[r²SCAN+rVV10] CaPuBr6 [R-3]: hole effective mass in the ab plane = 5.1 m0, hole effective mass along the c axis = 1.1 m0